Cu2Co2TeO6 (C2/m) by r2SCAN → mean distance from the Co site to its 6 nearest neighbours 2.122 Å